r2SCAN meta-GGA run on Zr2V3Ge4 (Pnma) finished: elastic constant (C44) = 111 GPa, elastic constant (C55) = 96.5 GPa, elastic constant (C66) = 102 GPa
r2SCAN meta-GGA run on HfCoBC (P4/nmm) finished: nearest neighbours (B–C) = 1.56 Å, nearest neighbours (Co–B) = 2.02 Å, nearest neighbours (Hf–C) = 2.19 Å
r2SCAN meta-GGA run on FeAlGe (I4mm) finished: nearest neighbours (Al–Ge) = 2.50 Å, nearest neighbours (Fe–Ge) = 2.54 Å
r2SCAN+rVV10 run on Y2SnAs (Cmcm) finished: elastic constant (C11) = 126 GPa, elastic constant (C12) = 36.5 GPa, elastic constant (C13) = 68.7 GPa, elastic constant (C22) = 169 GPa, elastic constant (C23) = 23.7 GPa, elastic constant (C33) = 131 GPa